First-principles data

cubic MgRh2Si (space group #225)
functional: r2SCAN
modulus of rigidity (G): 92 GPa
tensile modulus: 238 GPa

orthorhombic Ga2GeO5 (space group #63)
functional: r2SCAN
modulus of rigidity (G): 81 GPa
tensile modulus: 215 GPa

monoclinic PdP2 (space group #15), (31-1) slab
functional: r2SCAN
surface energy σ: 1.27 J m-2

monoclinic Zr2ZnAs (space group #11)
functional: r2SCAN
remark: the crystal is unstable
exothermicity of the H2 uptake reaction: 1.53 eV per molecule

CaMg2P2 (space group P-3m1)
functional: derived from diffusion Monte Carlo on cohesion (with LDA's fixed nodes) and from the RPA on formation and cohesion (on r2SCAN's orbitals)
RPA underestimate of E_coh: 0.11 eV per atom

rhombohedral Li4Fe3AlO8 (space group #166)
functional: r2SCAN+U
max. atomic moment: 3.99 μB
volume magnetization μ_0M: 0.00 T
E(lowest non-FM order) − E(FM): -3 meV per magnetic atom

RbSnCl3 (space group R3c)
functional: G0W0 with the Bethe-Salpeter equation (from r2SCAN)
calculated G0W0+BSE optical gap: 4.46 eV
lowest G₀W₀-BSE excitation energy at Q = 0: 4.46 eV
calculated exciton binding energy included in the optical gap: 0.73 eV

rhombohedral Ba3V2O8 (space group #166)
functional: r2SCAN
net magnetization: 0.00 μB/atom

Cu2GeSe2S (space group Cmc21)
functional: r2SCAN
modulus of rigidity (G): 32 GPa
tensile modulus: 83.1 GPa

orthorhombic HfVTc (space group #74), (100) slab
functional: r2SCAN
surface energy σ: 2.92 J m-2

tetragonal MgGa2Te4 (space group #82)
functional: AFQMC on cohesion (against r2SCAN+rVV10)
cohesive energy correction ΔE_coh from AFQMC: -0.12 eV per atom

tetragonal Cr5B3 (space group #140)
functional: r2SCAN
enthalpy of formation: -0.28 eV per atom
experiment: formation enthalpy = -248.9 kJ/mol (tetragonal, 298 K)

cubic IrSi2 (space group #225)
functional: r2SCAN
net magnetization: 0.00 μB/atom

orthorhombic Y3Ni2Ga7 (space group #65)
functional: r2SCAN
theoretical density: 6.61 g/cm^3
energy relative to competing phases: 25 meV atom⁻¹
atomisation energy per atom: 4.13 eV per atom
DOS at E_F: 0.44 per eV per atom

cubic CsSrCl3 (space group #221)
functional: HSE06
calculated band gap: 6.41 eV

CuCdGaS3 (space group Cm)
functional: HSE06 with spin-orbit coupling
offset of the lowest direct bandgap above the fundamental bandgap (HSE06 hybrid functional with spin–orbit interaction): 0.00 eV
spin–orbit lowering of the HSE06 gap E_g: 0.00 eV

monoclinic MgAl10O16 (space group #12)
functional: r2SCAN
V/N: 9.2 Å^3/atom

tetragonal Fe3Co (space group #123)
functional: r2SCAN with spin-orbit coupling in second variation
r2SCAN orbital moment on the atom with the largest magnetic moment: 0.042 μB

rhombohedral Bi2MnTe4 (space group #166)
functional: r2SCAN+rVV10
enthalpy of formation: -0.34 eV per atom

tetragonal YRh4Ge6 (space group #121)
functional: r2SCAN
net magnetization: 0.00 μB/atom

tetragonal TiP (space group #109)
functional: r2SCAN
remark: the magnetic order is undecided
net magnetization: 0.37 μB/atom

tetragonal LiMgAs (space group #129)
functional: AFQMC on the volume (with the RPA's size correction)
B_0 (AFQMC): 37.2 GPa
AFQMC equilibrium volume: 20.29 Å^3/atom
relative change in cell volume on going from DFT to auxiliary-field QMC: -0.3 %

Hf2Mn (space group Fd-3m)
functional: r2SCAN
V/N: 19.1 Å^3/atom

Zn4MnTe4Se (space group I-4)
functional: r2SCAN+rVV10
modulus of rigidity (G): 22 GPa
tensile modulus: 58 GPa